Computed values

C13H17BCl2N2 (space group Cc)
functional: r2SCAN+rVV10
elastic constant (C46): -1.2 GPa

Yb2PdWO6 (space group C2/m)
functional: HSE06
calculated gap of one spin: 2.16 eV